Simulation summary

[HSE] BN (F-43m), vanadium (V, which isn't a vacancy) on B's site, charge +1, spin 1/2, about D2d symmetry, nucleus: B with 4 N at 1.55 to 1.57 Å, 4.44 Å from the atom with the most spin, mean of 8 alike: boron-11 quadrupole coupling constant (QCC) = -0.17 MHz, Voronoi spin population of the atom = 0.000 electrons